We ran WC on Tl4Bi [P-3m1] and found that its density of states within about 0.2 eV of the Fermi level is 0.485 states/eV per atom.
When rhombohedral V2PdC [R3m, no. 160] is calculated with r2SCAN-L, the density of states within about 0.2 eV of the Fermi level is 0.880 states/eV per atom and the mean Fermi velocity is 2.365 10⁵ m/s.
When hexagonal Hf2InN [P6_3/mmc, no. 194] is calculated with r²SCAN, the density of states within about 0.2 eV of the Fermi level is 0.344 states/eV per atom.
When monoclinic Ti4Si3Ge [C2/m, no. 12] is calculated with optB86b-vdW, the density of states within about 0.2 eV of the Fermi level is 0.583 states/eV per atom.